Within HISS + one-dimensional multiphonon theory with HSE06 coupling, rhodium substituting for titanium in antiferrodistortive strontium titanium trioxide (total spin moment of 1 μB in the 0 charge state and 0 μB in the -1 charge state) (remark: depends on the cell's size; may include a distortion of the host itself; such values missed their lab check badly, and real capture can be far faster) is found to have a direct multiphonon capture cross-section at 300 K (electron capture at charge 0) of 6.5e-21 cm².
P on N's site in wurtzite AlN (P63mc) (net spin 1 μB at charge +1 and 0 μB at charge 0) was studied in HSE06 + one-dimensional multiphonon theory (remark: from an extrapolated curve; near or past the s-wave limit, so it only shows fast capture; depends on where the coupling is taken; such values missed their lab check badly, and real capture can be far faster), where its direct multiphonon capture cross-section at 300 K (hole capture at charge 0) equals 2.3e-14 cm², its direct multiphonon capture cross-section at 150 K (hole capture at charge 0) equals 3.1e-14 cm², its direct multiphonon capture cross-section at 450 K (hole capture at charge 0) equals 2e-14 cm², its direct multiphonon capture coefficient at 300 K (hole capture at charge 0) equals 2.2e-07 cm³/s and its activation energy of the capture cross-section near 300 K (hole capture at charge 0) equals -0.01 eV.
Within HISS + one-dimensional multiphonon theory with HSE06 coupling, osmium substituting for tin in tetragonal rutile tin(IV) oxide (total spin moment of 3 μB in the +1 charge state and 2 μB in the 0 charge state) (remark: such values missed their lab check badly, and real capture can be far faster) is found to have a direct multiphonon capture cross-section at 300 K (electron capture at charge +1) of 6e-16 cm².
Within HSE06 + one-dimensional multiphonon theory, chromium substituting for lanthanum in hexagonal lanthanum sesquioxide (net spin moment: 4 μB for charge -1, 5 μB for charge -2, metastable defect configuration for charge -1) (remark: one charge is never the lowest (negative U); the spin is unsure; such values missed their lab check badly, and real capture can be far faster) is found to have a direct multiphonon capture cross-section at 300 K (electron capture at charge -1) of 1.1e-15 cm², a direct multiphonon capture cross-section at 150 K (electron capture at charge -1) of 5.6e-16 cm², a direct multiphonon capture cross-section at 450 K (electron capture at charge -1) of 1.3e-15 cm², a direct multiphonon capture coefficient at 300 K (electron capture at charge -1) of 1.2e-08 cm³/s and an activation energy of the capture cross-section near 300 K (electron capture at charge -1) of 0.02 eV.
Chromium substituting for silicon in 3C-carborundum (F-43m, #216) (total spin moment of 1 μB in the +1 charge state and 2 μB in the 0 charge state) was studied in DD-r²SCAN + one-dimensional multiphonon theory with HSE06 coupling (remark: other routes probably dominate; such values missed their lab check badly, and real capture can be far faster), where its direct multiphonon capture cross-section at 300 K (hole capture at charge 0) equals 4.5e-22 cm².
Within HSE06 + one-dimensional multiphonon theory, silicon substituting for yttrium in bixbyite yttrium sesquioxide (at the Y site with 6 O neighbors (average distance 2.28 Å), spin moment 1 μB in the 0 charge state and 0 μB in the -1 charge state, with the 0 charge state in a metastable structure) (remark: it has rearranged away from the named sites; one charge is never the lowest (negative U); such values missed their lab check badly, and real capture can be far faster) is found to have a direct multiphonon capture cross-section at 300 K (electron capture at charge 0) of 2.5e-14 cm², a direct multiphonon capture cross-section at 150 K (electron capture at charge 0) of 2.9e-14 cm², a direct multiphonon capture cross-section at 450 K (electron capture at charge 0) of 2.4e-14 cm², a direct multiphonon capture coefficient at 300 K (electron capture at charge 0) of 4.1e-07 cm³/s and an activation energy of the capture cross-section near 300 K (electron capture at charge 0) of 0.00 eV.
The lithium-strontium pair (Li(i)–Sr(Hf)) in monoclinic hafnium(IV) oxide (P2_1/c, #14) (net spin moment: 1 μB for charge 0, 0 μB for charge -1, metastable defect configuration for charge -1) was studied in HISS + one-dimensional multiphonon theory with HSE06 coupling (remark: one charge is never the lowest (negative U); the host also self-traps holes; near or past the s-wave limit, so it only shows fast capture; such values missed their lab check badly, and real capture can be far faster), where its direct multiphonon capture cross-section at 300 K (hole capture at charge -1) equals 6.6e-14 cm².
Cr on Ti's site in anatase TiO2 (I41/amd) (net spin 2 μB at charge 0 and 3 μB at charge -1) was studied in HSE06 + one-dimensional multiphonon theory (remark: the carrier changes its orbital on the way; the host also self-traps holes; from an extrapolated curve; other routes probably dominate; such values missed their lab check badly, and real capture can be far faster), where its direct multiphonon capture cross-section at 300 K (hole capture at charge -1) equals 1.4e-17 cm², its direct multiphonon capture cross-section at 150 K (hole capture at charge -1) equals 1.7e-17 cm², its direct multiphonon capture cross-section at 450 K (hole capture at charge -1) equals 1.5e-17 cm², its direct multiphonon capture coefficient at 300 K (hole capture at charge -1) equals 1.3e-10 cm³/s and its activation energy of the capture cross-section near 300 K (hole capture at charge -1) equals 0.00 eV.
Within DD-r²SCAN + one-dimensional multiphonon theory with HSE06 coupling, the indium-gallium pair (In(Ge)–Ga(Ge)) in germanium (total spin moment of 0 μB in the 0 charge state and 1 μB in the -1 charge state) (remark: the pair isn't bound at some charges; from an extrapolated curve; near or past the s-wave limit, so it only shows fast capture; such values missed their lab check badly, and real capture can be far faster) is found to have a direct multiphonon capture cross-section at 300 K (hole capture at charge -1) of 1.5e-13 cm².
Nitrogen substituting for oxygen in c-diindium trioxide (total spin moment of 1 μB in the 0 charge state and 0 μB in the -1 charge state) was studied in HSE06 + one-dimensional multiphonon theory (remark: depends on where the coupling is taken; such values missed their lab check badly, and real capture can be far faster), where its direct multiphonon capture cross-section at 300 K (electron capture at charge 0) equals 4.3e-20 cm², its direct multiphonon capture cross-section at 150 K (electron capture at charge 0) equals 4.1e-20 cm², its direct multiphonon capture cross-section at 450 K (electron capture at charge 0) equals 4.2e-20 cm², its direct multiphonon capture coefficient at 300 K (electron capture at charge 0) equals 1.1e-12 cm³/s and its activation energy of the capture cross-section near 300 K (electron capture at charge 0) equals 0.00 eV.
Li on Zn's site next to Li on Zn's site in InGaZnO4 (P2/m) (with its cations ordered, net spin 1 μB at charge +1 and 0 μB at charge 0) was studied in HSE06 + one-dimensional multiphonon theory (remark: the carrier changes its orbital on the way; from an extrapolated curve; such values missed their lab check badly, and real capture can be far faster), where its direct multiphonon capture cross-section at 300 K (hole capture at charge 0) equals 6.1e-18 cm², its direct multiphonon capture cross-section at 150 K (hole capture at charge 0) equals 4.2e-19 cm², its direct multiphonon capture cross-section at 450 K (hole capture at charge 0) equals 1.8e-17 cm², its direct multiphonon capture coefficient at 300 K (hole capture at charge 0) equals 5e-11 cm³/s and its activation energy of the capture cross-section near 300 K (hole capture at charge 0) equals 0.08 eV.
Tungsten substituting for gallium in gallium monoarsenide (total spin moment of 2 μB in the +1 charge state and 1 μB in the 0 charge state) was studied in DD-r²SCAN + one-dimensional multiphonon theory with HSE06 coupling (remark: the spin is unsure; other routes probably dominate; such values missed their lab check badly, and real capture can be far faster), where its direct multiphonon capture cross-section at 300 K (electron capture at charge +1) equals 2.5e-22 cm².
Within HISS + one-dimensional multiphonon theory with HSE06 coupling, Y on Zr's site next to a vacancy of O in HfZrO4 (Pc) (on the O site with 1 Hf + 2 Zr neighbours at a mean 2.11 Å, net spin 0 μB at charge -1 and 1 μB at charge -2, in a metastable form at charge -1) (remark: one charge is never the lowest (negative U); the pair isn't bound at some charges; such values missed their lab check badly, and real capture can be far faster) is found to have a direct multiphonon capture cross-section at 300 K (electron capture at charge -1) of 8.7e-18 cm².
Within r²SCAN + one-dimensional multiphonon theory with HSE06 coupling, carbon substituting for oxygen in monoclinic zirconium(IV) oxide (P2_1/c, #14) (at the O site with 4 Zr neighbors (average distance 2.21 Å), spin moment 0 μB in the 0 charge state and 1 μB in the -1 charge state, with the 0 charge state in a metastable structure) (remark: one charge is never the lowest (negative U); a lower electronic state was found; one vibration describes it poorly; from an extrapolated curve; such values missed their lab check badly, and real capture can be far faster) is found to have a direct multiphonon capture cross-section at 300 K (electron capture at charge 0) of 5.4e-17 cm².
Within HSE06 + one-dimensional multiphonon theory, S on N's site next to a vacancy of N in wurtzite GaN (P63mc) (net spin 0 μB at charge +2 and 1 μB at charge +1) (remark: the pair isn't bound at some charges; from an extrapolated curve; such values missed their lab check badly, and real capture can be far faster) is found to have a direct multiphonon capture cross-section at 300 K (electron capture at charge +2) of 6.6e-14 cm², a direct multiphonon capture cross-section at 150 K (electron capture at charge +2) of 1.4e-13 cm², a direct multiphonon capture cross-section at 450 K (electron capture at charge +2) of 4.1e-14 cm², a direct multiphonon capture coefficient at 300 K (electron capture at charge +2) of 1.7e-06 cm³/s and an activation energy of the capture cross-section near 300 K (electron capture at charge +2) of -0.03 eV.
The vacancy-fluorine pair (V(O)–F(O)) in sapphire (aluminum(III) oxide) (total spin moment of 1 μB in the 0 charge state and 0 μB in the -1 charge state) was studied in DD-r²SCAN + one-dimensional multiphonon theory with HSE06 coupling (remark: such values missed their lab check badly, and real capture can be far faster), where its direct multiphonon capture cross-section at 300 K (electron capture at charge 0) equals 1.1e-15 cm².